DFT results

compound & symmetry & method & result & lab value \\
\hline
α-molybdenum disilicide & - & r²SCAN & theoretical density 6.30 g/cm3; energy above the convex hull of competing phases -149 meV/atom; cohesive energy per atom 5.46 eV atom⁻¹; density of states at the Fermi level 0.07 per eV per atom & density 6.2 g/cm³ (pore-free) \\
BiTaOF$_{6}$ & P2$_{1}$ & r²SCAN & theoretical density 6.09 g/cm3; energy above the convex hull of competing phases 35 meV/atom; cohesive energy per atom 5.06 eV atom⁻¹ & - \\
LuGaC & Cmcm & r2SCAN+rVV10 & theoretical density 9.58 g/cm3; energy above the convex hull of competing phases 37 meV/atom; cohesive energy per atom 5.62 eV atom⁻¹; density of states at the Fermi level 0.12 per eV per atom & - \\
Tl2Sn2S3 & C2/c & r²SCAN & theoretical density 6.14 g/cm3; energy above the convex hull of competing phases -14 meV/atom; cohesive energy per atom 3.27 eV atom⁻¹ & Tl2Sn2S3 (monoclinic): density 6.55 g/cm³ (X-ray) \\